## β-gallium(III) oxide, Ga_i center, μ_tot(q = +3) = 0 μB, μ_tot(q = +2) = 1 μB
HSE06 results
remark: one charge is never the lowest (negative U); such energies were too low in their lab check
vertical absorption energy for exciting an electron from the defect at charge +2 to the conduction band: 2.14 eV

## monoclinic hafnia, Pb_Hf center, μ_tot(q = +1) = 1 μB, μ_tot(q = 0) = 0 μB
HISS results
remark: the host also self-traps holes; such values missed their lab check
vertical excitation energy from the VBM to the defect level, initial charge state +1: 2.13 eV

## β-Si3N4 (P63/m), Re on Si's site, net spin 2 μB at charge -5 and 1 μB at charge -6
HSE06 results
remark: an unsure charge correction; such energies were too low in their lab check
vertical absorption energy for exciting an electron from the defect at charge -6 to the conduction band: 0.97 eV
vertical transition energy for radiative hole capture, initial charge state -6: 4.79 eV

## monoclinic zirconium dioxide, Ca_Zr center, μ_tot(q = 0) = 0 μB, μ_tot(q = -1) = 1 μB
DD-r²SCAN results
remark: one charge is never the lowest (negative U); the host also self-traps holes; such values missed their lab check
vertical excitation energy from the VBM to the defect level, initial charge state 0: 5.87 eV

## 4H-SiC (P63mc), Cl on C's site next to a vacancy of C, on the hexagonal site of C and the hexagonal site of C, net spin 1 μB at charge 0 and 0 μB at charge -1
HISS results
remark: such values missed their lab check
vertical absorption energy for exciting an electron from the defect at charge -1 to the conduction band: 1.09 eV
vertical transition energy for radiative hole capture, initial charge state -1: 2.59 eV

## wurtzite aluminum nitride, Ge_Al center, μ_tot(q = 0) = 1 μB, μ_tot(q = -1) = 0 μB
HSE06 results
remark: one charge is never the lowest (negative U); such energies were too low in their lab check
vertical absorption energy for exciting an electron from the defect at charge -1 to the conduction band: 2.70 eV
vertical transition energy for radiative hole capture, initial charge state -1: 2.89 eV

## ordered Hf0.5Zr0.5O2 (Pc), W_Hf center, μ_tot(q = -2) = 2 μB, μ_tot(q = -3) = 1 μB
r2SCAN results
remark: one charge is never the lowest (negative U); such energies were too low in their lab check
vertical absorption energy for exciting an electron from the defect at charge -3 to the conduction band: 1.48 eV

## wurtzite GaN (P63mc), In on Ga's site next to a vacancy of N, net spin 0 μB at charge +1 and 1 μB at charge 0
DD-r²SCAN results
remark: such values missed their lab check
vertical absorption energy for exciting an electron from the defect at charge 0 to the conduction band: 1.16 eV
vertical transition energy for radiative hole capture, initial charge state 0: 2.53 eV

## cubic indium(III) oxide, H_i–V_O center, μ_tot(q = +2) = 1 μB, μ_tot(q = +1) = 0 μB, q = +1 in a metastable atomic configuration
HISS results
remark: one charge is never the lowest (negative U); the pair isn't bound at some charges; such values missed their lab check
vertical absorption energy for exciting an electron from the defect at charge +1 to the conduction band: 1.26 eV

## low quartz (silicon dioxide), Re_Si center, μ_tot(q = -1) = 4 μB, μ_tot(q = -2) = 3 μB, q = -1 in a metastable atomic configuration
HSE06 results
remark: a lower electronic state was found; such energies were too low in their lab check
vertical absorption energy for exciting an electron from the defect at charge -2 to the conduction band: 4.72 eV
vertical transition energy for radiative hole capture, initial charge state -2: 3.11 eV

## silicon-I, V_Si–Se_Si center, μ_tot(q = 0) = 2 μB, μ_tot(q = -1) = 1 μB
HSE06 results
remark: the spin is unsure; such energies were too low in their lab check
vertical absorption energy for exciting an electron from the defect at charge -1 to the conduction band: 0.31 eV
vertical transition energy for radiative hole capture, initial charge state -1: 0.82 eV